| Formula | Case | Functional | Remark | Si 2p core-level shift in the initial-state approximation, relative to the average for atoms inside the 4H-SiC in the absence of the defect [eV] | Core-hole screening component of the silicon 2p XPS shift from the mean peak position inside the 4H-SiC without the defect [eV] |
|---|---|---|---|---|---|
| SiO2 on polar 4H-SiC surfaces | Si atom (bonded to 4 C at 1.81 to 1.92 Å; bonded to the added C; 3.0 Å into the 4H-SiC from the interface at the Si face (0001) of 4H-SiC) at interstitial C (charge -1; spin moment 1 μB; 3.1 Å into the 4H-SiC from the interface at the Si face (0001) of 4H-SiC) in a stack | PBEsol ΔSCF on HSE06 geometries | atoms' shifts narrowly missed their lab check; one small model of the interface; the frozen core made Si's shifts 12% too large in test molecules | -0.39 | -0.09 |